First-principles data

GeSb2Se2Te2 (R-3m) was studied in LAK (remark: doubtful: the average over energy may be far from the value at the Fermi level itself, and can even change the other way), where its density of states within about 0.2 eV of the Fermi energy equals 0.461 states/eV per atom.

Within rev-vdW-DF2, HgN6 (P21/c) (+1.5% biaxial strain in the (100) plane) (remark: doubtful) is found to have an electron effective mass m* of 7.77 m0.

Ag2SmGe2 (I4/mmm, #139) was studied in WC, where its magnetic moment equals 1.14 Bohr magnetons per atom.

TlCrF6 (R-3) (-0.75% biaxial strain in the (0001) plane) was studied in DFT-HSE06, where its maximum atom-resolved spin moment equals 2.561 μ_B.